DFT results

When the dissociation of adsorbed HCOOH into adsorbed COOH and H on F-precovered Mo(321) (10.8 F atoms per nm²) (1.11 nm² cell) is calculated with harmonic transition-state theory on RPBE//rev-vdW-DF2 (remark: the reactant is unbound in this method, so this means little), the log10 of the rate constant of the forward reaction in s⁻¹ at 200 °C is 3.6, the log10 of the rate constant of the forward reaction in s⁻¹ at 300 °C is 5.1 and the log10 of the rate constant of the forward reaction in s⁻¹ at 400 °C is 6.1.

We ran PBEsol ΔSCF on r2SCAN+rVV10 geometries on a surface O atom (bonded to 2 H and Ta; donating an H bond to Br; 2.0 Å below the adsorbate-free surface's top heavy atom) beside reacted HBr (split into Br (on Ta) and H (on O)) on non-crystalline Ta2O5 carrying 4.7 OH per nm² of surface (coverage 0.79 per nm²) (remark: its lab check passed, but had no case like this; one small patch, and a learned potential made the glass; the surface is metastable, as it has a lower form; other products may be lower) and found that its binding energy Eb of the oxygen 1s level with respect to the vacuum level of the surface without adsorbates (calibrated to one measured line) is 538.50 eV and its O 1s relative binding energy (substrate line set to zero) is 3.16 eV.

When a cluster of 2 antimony atoms on an octahedrally coordinated (1T) SnS2 monolayer (lowest form found, unreacted with the surface) is calculated with r2SCAN+rVV10 (remark: this method missed its lab check), the Eb/n relative to isolated adatoms (positive = attractive) is 0.74 eV, the detachment energy of one atom to an isolated adatom is 1.47 eV and the per-atom atomization energy of the supported cluster, to free atoms and the bare surface is 1.53 eV.

We ran PBEsol on r2SCAN geometries on the recoil ejection of HfF from the surface of rearranged form of bare monoclinic HfO2(001), then modified (O replaced by 2 F: 5.7 per nm²) (kick along the outward normal to the group HfF as a whole, which has 3 Hf-O and 3 Hf-F bonds to the surface and whose Hf lies 1.69 Å below the highest atom, 1.06 nm² cell at 0 K) (remark: not checked against measurements) and found that its rigid separation energy of neutral HfF from the surface (no atoms relaxed) is 20.30 eV.

When an Al–K defect pair (Al_{Si}–K_{i}) in alpha-quartz silicon dioxide in #154 (charge 0, atom: K with 8 O at 2.38 to 3.01 Å, 1 Al at 2.94 Å and 1 Si at 2.97 Å, part of the defect) is calculated with r2SCAN ΔSCF (remark: such values missed their lab check, which had only other elements), the K 2p binding energy minus that of interstitial potassium in charge state +1 is -1.06 eV, the K 2p initial-state CLS vs. K_i (q = +1) is -1.05 eV and the final-state component of the K 2p CLS (vs. K_i with q = +1) is -0.01 eV.

When an excess Mg atom in non-crystalline Ta3N5 (charge +2, Fermi level at mid-gap, mean over cells' lowest sites) is calculated with DFT-r2SCAN (remark: not checked against measurements; a learned potential made the glass; the glass settled further in some cells), the insertion energy relative to bulk Mg is -3.52 eV and the E_sol vs. isolated Mg atom is -5.23 eV.

We ran DFT-r2SCAN on rutile GeO2 (P42/mnm) with Sb/(Sb+Ge) = 4.17% (1.5×10²¹ cm⁻³) (periodic array of neutral dopants, at the undoped r2SCAN lattice, no spin-orbit coupling) (remark: not checked against measurements) and found that its Ω_cell × rms electron–dopant matrix element Mkk′ for k and k′ 0.73 Å⁻¹ apart at 1.54 eV from the band edge is 87 eV Å³.

We ran PBE0-D3(BJ)/SMD//B3LYP-D4 on the aqueous oxidation of the Si-Si bond of Si(SiH3)F2-SiH3 (a cluster model of silicon) by H2O2 (4 further explicit waters, etchant at 1 mol/L, multistep oxidation) (remark: this method missed its lab check; the change with temperature is unreliable) and found that its log10 of the Eyring rate constant per bond (s⁻¹) at 80 °C and 1 M etchant is 4.6.

We ran DFT-HSE06 on C on the Se site (C_{Se}) in monoclinic arsenic selenide in #14 (on the 4e site with 2 As neighbours at a mean 2.41 Å) (remark: a lower state may be missing; a charge may not be stable; a further charge may be stable) and found that its highest stable charge state is 2 e.

When Cu(P(CH3)3)Cp adsorbed on Al/Cu-terminated θ-CuAl2(101) is calculated with r2SCAN+rVV10//rev-vdW-DF2 (remark: the same calculation in rev-vdW-DF2 missed its lab check; a bond is so stretched that an adsorbate may be little more than its pieces; some starts fell apart, so it may be short-lived), the formation energy (against Cu(P(CH3)3)Cp(g)) is -1.92 eV and the formation energy (reference phases: Cu(s), CH4(g), PH3(g), H2(g)) is 6.66 eV.

We ran r2SCAN+rVV10 on rescaled rev-vdW-DF2 geometries on ε-TaN(10-11), N-terminated, with one top-plane N replaced by Ga (Ga relaxes off the site) (remark: the same calculation in rev-vdW-DF2 missed its lab check on pure metals; metastable, as the impurity lies lower away from the site) and found that its ΔE_sub, N replaced by Ga, references gaseous GaH3 − 3/2 H2 (for Ga) and gaseous NH3 − 3/2 H2 (for N) is 0.45 eV and its segregation energy E_seg with respect to the same type of site at a depth of 4.8 Å (negative if this site is favoured) is -5.37 eV.

When an O vacancy with 2 N in place of 2 O beside it near the interface of orthorhombic Hf0.5Zr0.5O2(100) on amorphous Al2O3 (0.0 Å into the amorphous Al2O3 from interface 1) is calculated with TASK (remark: one site in one model; involves a charge at which two N have bonded as N2 or its anion; the defect moves or rebonds away from this site; a nearby site is lower; a lower state of another sort isn't counted; includes a wider rearrangement of the stack; its depth differs with its charge; the same calculation in HSE06 missed its lab check), the CTL (+6/+4) relative to the o-Hf0.5Zr0.5O2 VBM is 1.82 eV.

When an O atom (bonded to 1 In and 2 Ga; 2.86 Å from the defect) at an O vacancy with one H 2.5 Å away (charge -1; as H on metal; the missing O was bonded to 2 In, 1 Ga and 1 Zn; the metals nearest to the vacant site are In at 1.6 Å, Ga at 1.7 Å, Zn at 2.3 Å, In at 2.6 Å and In at 3.5 Å) in amorphous In-Ga-Zn oxide (In:Ga:Zn = 2:3:1) is calculated with DFT-r2SCAN (remark: such values missed their lab check; a learned potential made the glass; metals trap two of the electrons, and in HSE06 such forms are almost never as stable as charge +1), the oxygen-17 quadrupolar coupling C_Q is 4.76 MHz and the electric field gradient asymmetry parameter is 0.46.

When Pt(CH3)2(cod)(g) + SiH2I2(g) → Pt(CH3)(cod)I(g) + SiH2ICH3(g) (cod: 1,5-cyclooctadiene) is calculated with transition-state theory with Eckart tunneling on PBE0-D3(BJ)//ωB97X-D3(BJ) (remark: not checked against measurements; part of the path wasn't followed, so the barrier may be higher), the log₁₀ of the second-order rate constant (cm³ molecule⁻¹ s⁻¹) in the infinite-pressure limit at 100 °C is -27.7, the log₁₀ of the second-order rate constant (cm³ molecule⁻¹ s⁻¹) in the infinite-pressure limit at 200 °C is -25.4, the log₁₀ of the second-order rate constant (cm³ molecule⁻¹ s⁻¹) in the infinite-pressure limit at 300 °C is -23.9 and the log₁₀ of the second-order rate constant (cm³ molecule⁻¹ s⁻¹) in the infinite-pressure limit at 400 °C is -22.9.

When an ordered monolayer of the silanetriol C10H7F17O3Si (O-H* + R-Si(OH)3 → O-Si(OH)2R* + H2O, R = 1H,1H,2H,2H-perfluorodecyl) on Si(111), with one OH on each top Si atom (2.23 molecules per nm², 2 per cell) is calculated with optB88-vdW on rev-vdW-DF2 geometries (remark: not checked against measurements; the silanes aren't cross-linked), the SAM formation energy per molecule vs the unfunctionalized surface and gas-phase precursor (negative if exothermic) is -2.16 eV.

We ran DFT-PBEsol on the band of the rock of CH3 bonded to Si and W (the lower in wavenumber of 2 such; 3 modes per cell) at the reacting site after the step SiMe3(NMe2) → SiMe3* + NMe2* on bare (110)-oriented W (1.1 nm² cell) (remark: not checked against measurements; the product may have lower forms) and found that its infrared band strength per cell for out-of-plane polarisation is 0.4 km/mol.

We ran DFT-r2SCAN on an O atom (bonded to 2 In and 1 Ga; 2.98 Å from the defect) at an O vacancy (charge +2; the missing O was bonded to 1 In and 2 Ga; nearest metals Ga at 1.7 Å, Ga at 2.0 Å, In at 2.5 Å, Ga at 3.0 Å and Ga at 3.0 Å) in amorphous indium gallium oxide with an atomic In:Ga ratio of 1:2 (remark: not checked against measurements; a learned potential made the glass; without the cell's charged background, about 0.2 eV higher per unit of positive charge; with the core hole its sign may differ) and found that its initial-state ΔBE(O 1s) vs. the O mean in the defect-free film is 0.11 eV and its defect-induced initial-state shift in the O 1s binding energy of the same atom is -0.16 eV.

When the reaction Hf(N2H4)2* + 4 F* → Hf vacancy + HfF4(N2H4)2(g) at a top Hf atom (originally bonded to 6 F) on HfF4 (100) surface (1.52 nm² cell) is calculated with ωB97M-V//r2SCAN+rVV10 (remark: not checked against measurements), the energy to desorb the etch product is 4.83 eV.

When a C atom (in C12H9Co2O6; bonded to 2 C and 2 Co) of reacted dicobalt hexacarbonyl tert-butylacetylene (split into C12H9Co2O6 (on N and Si) and H (on N)) on bare β-Si3N4(0001) (coverage 0.67 per nm²) is calculated with PBEsol ΔSCF on r2SCAN+rVV10 geometries (remark: not checked against measurements; the surface is metastable, as it has a lower form; other products may be lower), the core-level C 1s binding-energy shift (relative to C bonded to 2 C and 2 Co in gaseous CCTBA) is -0.87 eV.

We ran HSE06 on r2SCAN geometries on an H atom (no metal; nearest O at 2.75 and 2.83 Å; H at 0.746 Å) at an O vacancy with two H 2.3 and 2.4 Å away (charge +1; as H2; the missing O was bonded to 3 Ga; the metals nearest to the vacant site are Ga at 1.7 Å, Ga at 2.6 Å, Ga at 2.8 Å, Ga at 2.9 Å and Ga at 3.4 Å) in amorphous gallium zinc oxide with an atomic Ga:Zn ratio of 5:1 (remark: not checked against measurements; a learned potential made the glass; this form is never the stable one in HSE06) and found that its ¹H isotropic hyperfine parameter a is 2.6 MHz, its principal ¹H hyperfine coupling constant of least magnitude is -0.4 MHz, its intermediate-magnitude principal value of the ¹H hyperfine tensor is 0.7 MHz and its A_max(¹H) (hyperfine principal value of largest magnitude) is 7.4 MHz.

When SiHCl3* dissociation into SiCl3* and H* on the Si-terminated (112) surface of tetragonal MoSi2 with 16.9 preadsorbed F atoms per nm² (1.24 nm² cell) is calculated with r2SCAN+rVV10//rev-vdW-DF2 (remark: the same calculation in rev-vdW-DF2 missed its lab check on clean surfaces' barriers; the surface itself rearranges; the layer rearranges into a higher form than its reference, and a lower one may exist; the layer has a lower arrangement that the search missed; may include a further rebuilding of the surface; further bonds break past the saddle), the transition-state energy relative to the separately adsorbed products is 2.62 eV.

We ran RPBE on r2SCAN+rVV10 geometries on an MFM capacitor at V = 0 (film: Pca21 HfO2 (001), both electrodes: Mo (110)) (8 cation planes thick, bcc Mo strained to fit the film, abrupt single-domain model, polarization counted from cubic fluorite, with 1/2 O removed and 1/2 N added for each outermost cation at its top interface, polarized away from the top interface) (remark: not checked against measurements) and found that its normal component of the electric field within the film (negative if directed against the polarisation) is 1.5 MV/cm.

When a Ga atom (with a share of the trapped electrons; neighbours O at 1.83, 1.86 and 1.86 Å; nearest metal In at 2.76 Å; 1.73 Å from the defect) at an O vacancy (charge 0; the missing O was bonded to 2 In and 1 Ga; nearest metals In at 1.6 Å, Ga at 1.7 Å, In at 2.2 Å, In at 3.1 Å and Zn at 3.5 Å) in amorphous In-Ga-Zn oxide (In:Ga:Zn = 3:1:1) is calculated with LAK on r2SCAN geometries (remark: such values missed their lab check; a learned potential made the glass), the NQCC C_Q for Ga-71 is 10.9 MHz and the electric field gradient asymmetry parameter is 0.31.

When a surface O atom (bonded to 3 Ti, and to Al of the adsorbate; 1.2 Å below the adsorbate-free surface's top heavy atom) beside the adsorbed product of the step AlMe2* → AlMe* + Me* (earlier: AlMe3 monomer dissociates at its bond to Me) on bare anatase TiO2(101) (coverage 0.86 per nm²) is calculated with HSE06 ΔSCF on r2SCAN+rVV10 geometries (remark: its lab check passed, but had no case like this; the product may have lower forms), the binding energy Eb of the oxygen 1s level with respect to the vacuum level of the surface without adsorbates (calibrated to one measured line) is 536.31 eV and the O 1s relative binding energy (substrate line set to zero) is 0.67 eV.